{"formula": "beta-silicon nitride", "sg": "#176", "case": "(P_Si–C_Si) defect complex, charge -1, atom: C with 3 N at 1.51 to 1.53 Å and 1 Si at 1.95 Å, part of the defect", "xc": "PBEsol ΔSCF on r²SCAN geometries", "remark": "such values missed their lab check", "C 1s binding energy minus that of carbon substituting for silicon in charge state 0 [eV]": -3.88}
{"formula": "amorphous oxide with a metal composition of In:Ga:Zn = 2:1:1", "case": "In atom (bonded to 5 O and 1 H; to 6 O without the defect; 2.02 Å from the defect) at an O vacancy holding two H (charge 0; as two H on metals; the missing O was bonded to 4 In; nearest metals In at 1.9 Å, In at 2.4 Å, In at 2.6 Å, In at 3.5 Å and In at 3.6 Å)", "xc": "LAK on r²SCAN geometries", "remark": "such values missed their lab check, which had only other elements; a learned potential made the glass; includes a lasting rearrangement of the glass", "¹¹⁵In quadrupolar coupling constant C_Q [MHz]": 127}